First-principles data

PET-OMAD-S (machine-learned potential) gives Nb (Im-3m) (+0.75% biaxial strain in the (001) plane) an energy relative to the unstrained cell of 0.989 meV/atom and a mean in-plane stress, positive in tension of 1.200 GPa. DFT (PBEsol) predicts that GeSi2O6 (C222) (+3% uniaxial strain along [001]) has an energy relative to the unstrained cell of 2.847 meV/atom and a uniaxial stress, positive in tension of 2.203 GPa. AM05 predicts that ordered Mg$_{0.5}$Zn$_{0.5}$O (#166) (under uniaxial strain of -3% in the [0001] direction) has an energy relative to the unstrained cell of 7.689 meV/atom and a uniaxial stress, positive in tension of -7.803 GPa. PET-OMat-S (machine-learned potential) gives a 2D form of silicon phosphide (biaxially strained in plane by -1%) an energy relative to the unstrained cell of 2.045 meV/atom and a mean in-plane stress, positive in tension of -1.106 N/m. rev-vdW-DF2 gives Mo4S5Se3 (P3m1) (+2% biaxial strain in the (0001) plane) an energy relative to the unstrained cell of 10.55 meV/atom and a mean in-plane stress, positive in tension of 4.512 GPa. MACE-MPA-0 (machine-learned potential) gives HgAg$_{2}$Ni (#12) ((100)-plane biaxial strain: +0.8%) an energy relative to the unstrained cell of 0.775 meV/atom and a mean in-plane stress, positive in tension of 0.925 GPa. DFT-LDA gives PbCdSeTe (R3m) (+3% uniaxial strain along [11-20], other dimensions held) an energy relative to the unstrained cell of 6.608 meV/atom and a uniaxial stress, positive in tension of 2.520 GPa. non-SCC DFTB (tight binding) predicts that high quartz (silica) ((0001)-plane biaxial strain: -1%) has an energy relative to the unstrained cell of 1.122 meV/atom and a mean in-plane stress, positive in tension of -1.378 GPa.